CaAg2GeS4 (I222) / DFT-r2SCAN / distance to the next valence band 1.86 eV